| formula | space group | experiment | method | remark | E_form [eV/atom] |
|---|---|---|---|---|---|
| hexagonal Cu5Au | No. 189 | - | DFT-r2SCAN | - | 0.00 |
| trigonal BeHg5Se2Te4 | No. 156 | - | DFT-PBEsol | - | -0.16 |
| Mg3ZnN | Pm-3m | - | SevenNet-0 (machine-learned potential) | - | -0.32 |
| tetragonal InCuMg2S4 | No. 121 | - | r2SCAN-L | - | -1.10 |
| trigonal RhNa2O2F | No. 164 | - | SevenNet-0 (machine-learned potential) | - | -1.65 |
| hexagonal TiZr2HfN4 | No. 187 | - | DFT (LDA) | - | -2.10 |
| L12 Pt3Zr | No. 221 | Pt3Zr (P63/mmc): formation enthalpy -552 kJ/mol (298 K) | r2SCAN-L | - | -1.02 |
| hexagonal TaMoS2Se2 | No. 187 | - | RPA@PBEsol | doubtful: it includes the strain energy of another functional's geometry | -0.98 |